Calculations on Ba<sub>3</sub>Sr<sub>3</sub>As<sub>2</sub>PBr<sub>3</sub> (space group Cm, #8) (under biaxial strain of +1.2% in the (010) plane) with PBEsol (remark: doubtful) yield an average high-frequency dielectric constant of 6.007 and a zero-frequency electronic refractive index (directional average) of 2.451.
Calculations on Mg<sub>2</sub>AuAg (space group Fm-3m, #225) (initialized in the I4/mmm phase) with r2SCAN yield a total EPC strength λ of 0.275 and an electronic mean free path ℓ at 300 K of 22.14 nm.
Calculations on LiVO2 (space group P63/mmc) with r2SCAN yield a formation energy of -2.63 eV atom⁻¹.
With SevenNet-0 (machine-learned potential), we obtain for LuScO<sub>4</sub> (space group Cm, #8) a formation energy of -2.90 eV atom⁻¹.
With HSE06, we obtain for ZnCdSn<sub>2</sub>P<sub>3</sub>As (space group P1, #1) (under biaxial strain of -1% in the (001) plane) an a-axis length of 5.778 Å, a unit-cell edge length b of 5.798 Å, a c of 7.134 Å, a density of 4.933 g/cm3, a mean nearest-neighbour distance of 2.460 Å and a shortest bond length from Cd to its first coordination sphere of 2.551 Å.
Calculations on Pt<sub>4</sub>Si (space group I4/m, #87) with PET-MAD-S 1.6 (machine-learned potential) (remark: without LO-TO splitting) yield an ω<sub>max</sub>(Γ) of 326 cm⁻¹.
With optB88-vdW, we obtain for InAl<sub>2</sub>BSb<sub>4</sub> (space group P3m1, #156) (remark: doubtful: it includes the strain energy of another functional's geometry) a formation energy of 0.13 eV atom⁻¹.
With G0W0+BSE, we obtain for NaLiSrSiO<sub>4</sub> (space group I-4, #82) (under biaxial strain of -3% in the (001) plane) a binding energy of the lowest Q = 0 exciton of 0.763 eV and a n<sub>BSE</sub>(589 nm) of 1.746.